Computed values

ZnIr3La2Ge4 (space group C222), neutral La-site vacancy (V_La), 30-atom supercell, referenced to the pure elements by DFT-PBEsol → formation energy 4.27 eV
Sr2Pt3AuAs4 (space group P-4m2), neutral Sr-on-Au antisite, 40-atom cell, from the pure elements by hybrid DFT (HSE06) (remark: doubtful: it includes the strain energy of another functional's geometry) → formation energy -0.33 eV
TaZrHfSe6, neutral Hf-site vacancy (V_Hf) in a sheet, 36-atom supercell, referenced to the pure elements by DFT-PBEsol → formation energy 4.65 eV
MoFr2OCl5 (space group I4mm), neutral O-site vacancy (V_O), 36-atom supercell, referenced to the pure elements by hybrid DFT (HSE06) (remark: doubtful: it includes the strain energy of another functional's geometry) → formation energy 2.75 eV
Pt2RhB (space group Pmmn), neutral Pt antisite on the Rh site (Pt_Rh), 32-atom supercell, referenced to the pure elements by PET-MAD-S 1.6 (machine-learned potential) → formation energy 0.05 eV
Ni2LiP2 (space group I4/mmm), neutral Ni-site vacancy (V_Ni), 25-atom supercell, referenced to the pure elements by DFT-PBEsol → formation energy 1.42 eV
MoFe4 (space group I4/m), neutral Fe vacancy, 25-atom cell, Mo-rich by PET-OMat-S (machine-learned potential) → formation energy 2.09 eV
MgZrRuRh (space group P4mm), neutral Zr-on-Rh antisite, 32-atom cell, from the pure elements by hybrid DFT (HSE06) (remark: doubtful: it includes the strain energy of another functional's geometry) → formation energy 2.32 eV
SrPdSb (space group I41md), neutral Sb vacancy, 30-atom cell, from the pure elements by DFT-PBEsol → formation energy 2.91 eV
Hf2ZrTiSi8 (space group C222), neutral Hf vacancy, 24-atom cell, from the pure elements by DFT-PBEsol → formation energy 4.21 eV
ordered Sn0.5Si1.5GeC (space group C2), neutral Ge-site vacancy (V_Ge), 32-atom supercell, referenced to the pure elements by mBEEF (remark: doubtful: it includes the strain energy of another functional's geometry) → formation energy 2.42 eV
Ni4La2MgGe3 (space group P-4m2), neutral Ni antisite on the La site (Ni_La), 30-atom supercell, referenced to the pure elements by DFT (LDA) (remark: doubtful: it includes the strain energy of another functional's geometry) → formation energy 4.29 eV